Simulation summary

| crystal | space group | case | theory | remark | highest optical phonon frequency at Γ [cm^-1] |
|---|---|---|---|---|---|
| PdAg3 | I4/mmm | +3% [001] uniaxial strain | EAM (force field) | without LO-TO splitting | 179 |